HfO$_{2}$ glass, reaction Hf-O + NH3 → Hf-NH2 + H-O of one molecule with one Hf-O bond, local geometry of one site picked for low-energy transition and final states: 1.92 Å bond from the attacked Hf (7 O ligands) to the leaving O (bound to 2 Hf, 113° apart) by r²SCAN on r²SCAN+rVV10 geometries (remark: barely checked against measurements; a learned potential made the glass; other bonds change too; probably about 0.2 eV too low, to judge by coupled cluster on molecules; the search is unsure in glasses with a metal; the attacked bond doesn't fully break) => saddle-point energy (isolated molecule + pristine glass taken as zero) 0.39 eV
amorphous Al$_{2}$O$_{3}$ with 7.2 OH per 100 Å² of surface, reaction O-H* + MoO2Cl2 → O-MoO2Cl* + HCl at a full inhibitor layer of pivalic acid (bound by tBuCOOH + OH* → C5H9O2* + H2O; 3.6 per nm²), 1.11 nm² periodic slab model by rev-vdW-DF2//r²SCAN+rVV10 (remark: not checked against measurements; a higher saddle may lie on the way; from a constrained structure, not a true saddle; one patch of a glass that a learned potential made; the slab has a lower form; the true top may be higher) => ΔE‡ relative to the separated reactants 2.53 eV, activation barrier from the adsorbed state 2.80 eV
amorphous SiO$_{2}$ with 4.1 OH per 100 Å² of surface, reaction O-[C6H12BO2]* + MoCl5 → O-MoCl4* + [C6H12BO2]Cl at a full inhibitor layer of pinacolborane (bound by HBpin + H* → BC6H12O2* + H2; 2.8 per nm²), less one molecule per cell,, 1.45 nm² periodic slab model by HSE06-D3(BJ)//r²SCAN+rVV10 (remark: not checked against measurements; one patch of a glass that a learned potential made; the slab has a lower form) => ΔE‡ relative to the separated reactants 1.14 eV, activation barrier from the adsorbed state 2.03 eV, reaction energy from the separated reactants to the adsorbed products 0.16 eV, E(separated products) − E(separated reactants) 0.77 eV
bare Cu(111) surface, reaction [C4H9S]* + CoCp2 → C5H5* + [C4H9S]Co(C5H5) (CoCp2 = bis(cyclopentadienyl)cobalt) at a full inhibitor layer of butanethiol (bound by BuSH → C4H9S* + ½ H2; 6.1 per nm²), less one molecule per cell,, 1.48 nm² periodic slab model by r²SCAN+rVV10 (remark: not checked against measurements; a lower path may exist; an inhibitor lifts off the surface, over an unknown barrier; an unconfirmed saddle) => ΔE‡ relative to the separated reactants 1.84 eV, activation barrier from the adsorbed state 2.46 eV
bare W(110) surface, reaction [C5H7O2]* + Zr(NMe2)4 → NMe2* + [C5H7O2]Zr(NMe2)3* (Zr(NMe2)4 = tetrakis(dimethylamido)zirconium) at a full inhibitor layer of acetylacetone (enol) (bound by Hacac → C5H7O2* + ½ H2; 2.7 per nm²), 1.48 nm² periodic slab model by optB88-vdW//r²SCAN+rVV10 (remark: not checked against measurements; a higher saddle may lie on the way) => ΔE‡ relative to the separated reactants 2.06 eV, activation barrier from the adsorbed state 3.00 eV
bare Ru(0001) surface, reaction [C4H11O3P]* + Ru(dmbd)(CO)3 → [C4H11O3P]Ru(dmbd)(CO)2* + CO (Ru(dmbd)(CO)3 = tricarbonyl(2,3-dimethylbutadiene)ruthenium) at a full inhibitor layer of butylphosphonic acid (bound by BuPO3H2 → PC4H10O3* + ½ H2; 5.7 per nm²), less one molecule per cell,, 1.57 nm² periodic slab model by rev-vdW-DF2//r²SCAN+rVV10 (remark: not checked against measurements; a higher saddle may lie on the way; a spectator ligand has slipped on or left its metal; the reference layer relaxed to a lower form) => ΔE‡ relative to the separated reactants 2.78 eV, activation barrier from the adsorbed state 3.13 eV
clean TiN(100), reaction Ru(dmbd)(CO)3 → Ru(CO)3* + dmbd* (Ru(dmbd)(CO)3 = tricarbonyl(2,3-dimethylbutadiene)ruthenium) at a full inhibitor layer of acetylacetone (enol) (bound by Hacac → C5H7O2* + ½ H2; 3.4 per nm²), less one molecule per cell,, 1.78 nm² periodic slab model by r²SCAN+rVV10 (remark: not checked against measurements; from a constrained structure, not a true saddle) => ΔE‡ relative to the separated reactants 2.06 eV, shift of the transition-state energy by the inhibitor, inhibited less uninhibited surface, each at its best site 3.12 eV
amorphous Si$_{3}$N$_{4}$ film surface with NH$_{2}$ and NH site densities of 4.3 and 4.3 nm⁻², respectively, reaction [C5H7O2]* + Hf(MeCp)2Me2 → Me* + [C5H7O2]Hf(MeCp)2Me (Hf(MeCp)2Me2 = dimethylbis(methylcyclopentadienyl)hafnium) at a full inhibitor layer of acetylacetone (enol) (bound by Hacac + NH2* → C5H7O2* + NH3; 3.4 per nm²), 1.16 nm² periodic slab model by ωB97M-V//r²SCAN+rVV10 (remark: not checked against measurements; from a constrained structure, not a true saddle; its edge-sharing tetrahedra may be unusually reactive; one patch of a glass that a learned potential made; the slab has a lower form) => ΔE‡ relative to the separated reactants 3.39 eV, activation barrier from the adsorbed state 4.27 eV
bare Mo(110) surface, reaction [C5H7O2]* + Mo(MeCp)(CO)2(NO) → [C5H7O2]Mo(MeCp)(CO)(NO)* + CO (Mo(MeCp)(CO)2(NO) = dicarbonyl(methylcyclopentadienyl)(nitrosyl)molybdenum) at a full inhibitor layer of acetylacetone (enol) (bound by Hacac → C5H7O2* + ½ H2; 3.3 per nm²), 1.54 nm² periodic slab model by r²SCAN+rVV10 (remark: not checked against measurements; an unconfirmed saddle) => ΔE‡ relative to the separated reactants 2.02 eV, activation barrier from the adsorbed state 2.67 eV